Computed values

CuPd$_6$Co$_2$ [Fmmm] by r²SCAN → cobalt 3d density of states at the Fermi energy per eV per cobalt atom 0.47, palladium 4d density of states at the Fermi energy per eV per palladium atom 0.41, copper 3d density of states at the Fermi energy per eV per copper atom 0.19
ordered W$_{0.5}$Mo$_{0.5}$ [C2/m] by r²SCAN → tungsten 5d density of states at the Fermi energy per eV per tungsten atom 0.34, molybdenum 4d density of states at the Fermi energy per eV per molybdenum atom 0.41
Ni$_2$CoMo [Cmcm] by r²SCAN → molybdenum 4d density of states at the Fermi energy per eV per molybdenum atom 0.99, cobalt 3d density of states at the Fermi energy per eV per cobalt atom 0.56, nickel 3d density of states at the Fermi energy per eV per nickel atom 0.60
CoY$_2$La [Cmcm] by r²SCAN → lanthanum 5d density of states at the Fermi energy per eV per lanthanum atom 1.03, lanthanum 4f density of states at the Fermi energy per eV per lanthanum atom 0.12, yttrium 4d density of states at the Fermi energy per eV per yttrium atom 0.93, cobalt 3d density of states at the Fermi energy per eV per cobalt atom 0.49
Zn$_3$Pt$_4$V [P4/mmm] by r²SCAN → vanadium 3d density of states at the Fermi energy per eV per vanadium atom 1.06, platinum 5d density of states at the Fermi energy per eV per platinum atom 0.23, zinc 3d density of states at the Fermi energy per eV per zinc atom 0.009
Co$_4$Lu$_5$Si$_{14}$ [P2$_1$/c] by r²SCAN → lutetium 5d density of states at the Fermi energy per eV per lutetium atom 0.40, lutetium 4f density of states at the Fermi energy per eV per lutetium atom 0.003, cobalt 3d density of states at the Fermi energy per eV per cobalt atom 0.47, silicon 3p density of states at the Fermi energy per eV per silicon atom 0.13
Nb3Ru3Ir2 [Pmmm] by r²SCAN → niobium 4d density of states at the Fermi energy per eV per niobium atom 0.51, ruthenium 4d density of states at the Fermi energy per eV per ruthenium atom 0.61, iridium 5d density of states at the Fermi energy per eV per iridium atom 0.44
In$_8$AuSr$_2$ [P4/mmm] by r²SCAN → strontium 4d density of states at the Fermi energy per eV per strontium atom 0.49, gold 5d density of states at the Fermi energy per eV per gold atom 0.12, indium 5s density of states at the Fermi energy per eV per indium atom 0.10, indium 5p density of states at the Fermi energy per eV per indium atom 0.40
Sc6Cu2Zn [Immm] by r²SCAN → scandium 3d density of states at the Fermi energy per eV per scandium atom 0.84, copper 3d density of states at the Fermi energy per eV per copper atom 0.080, zinc 3d density of states at the Fermi energy per eV per zinc atom 0.012
PtCo$_2$ [C2/m] by r²SCAN → cobalt 3d density of states at the Fermi energy per eV per cobalt atom 0.84, platinum 5d density of states at the Fermi energy per eV per platinum atom 0.34
SnPd$_3$Te [Pmmn] by r2SCAN+rVV10 → palladium 4d density of states at the Fermi energy per eV per palladium atom 0.25, tin 5s density of states at the Fermi energy per eV per tin atom 0.22, tin 5p density of states at the Fermi energy per eV per tin atom 0.39, tellurium 5s density of states at the Fermi energy per eV per tellurium atom 0.015, tellurium 5p density of states at the Fermi energy per eV per tellurium atom 0.40
SnLa$_4$SbS$_2$ [P2/m] by r2SCAN+rVV10 → lanthanum 5d density of states at the Fermi energy per eV per lanthanum atom 0.45, lanthanum 4f density of states at the Fermi energy per eV per lanthanum atom 0.081, tin 5s density of states at the Fermi energy per eV per tin atom 0.001, tin 5p density of states at the Fermi energy per eV per tin atom 0.25, antimony 5s density of states at the Fermi energy per eV per antimony atom 0.001, antimony 5p density of states at the Fermi energy per eV per antimony atom 0.093
Eu$_3$Ge$_5$ [Cmcm] by r²SCAN → europium 5d density of states at the Fermi energy per eV per europium atom 0.38, europium 4f density of states at the Fermi energy per eV per europium atom 0.59, germanium 4s density of states at the Fermi energy per eV per germanium atom 0.018, germanium 4p density of states at the Fermi energy per eV per germanium atom 0.23
AgRbI$_3$ [Cmc2$_1$] by r2SCAN+rVV10 → silver 4d density of states at the Fermi energy per eV per silver atom 0.033, iodine 5p density of states at the Fermi energy per eV per iodine atom 0.16
Rh$_5$Sc$_2$Si [Pbam] by r²SCAN → scandium 3d density of states at the Fermi energy per eV per scandium atom 0.19, rhodium 4d density of states at the Fermi energy per eV per rhodium atom 0.60, silicon 3p density of states at the Fermi energy per eV per silicon atom 0.20
La$_5$Te$_5$S$_2$ [C2/m] by r2SCAN+rVV10 → lanthanum 5d density of states at the Fermi energy per eV per lanthanum atom 0.32, lanthanum 4f density of states at the Fermi energy per eV per lanthanum atom 0.062, tellurium 5s density of states at the Fermi energy per eV per tellurium atom 0.001, tellurium 5p density of states at the Fermi energy per eV per tellurium atom 0.024, sulfur 3p density of states at the Fermi energy per eV per sulfur atom 0.012